First-principles data

Crystal, Space group, Case, Functional, Remark, Result
Li2TaNbO6, R3, "neutral Li interstitial, 40-atom cell", rVV10, doubtful, total spin magnetic moment of the cell 0.077 Bohr magnetons; max. atomic spin moment m_s 0.020 Bohr magnetons
Pt2GeSi, P2_1/m, "(010) slab, 3.7 Å film", SevenNet-0 (machine-learned potential), -, γ_surf 0.95 J/m²